DFT results

formula; symmetry; system; functional; cell length a [angstrom]; c-axis lattice parameter [angstrom]; mass density [g/cc]; mean nearest-neighbour distance [angstrom]
In2NP; P3m1; P3m1 order with 25% unlike pairs; r2SCAN; 3.853; 12.65; 5.608; 2.294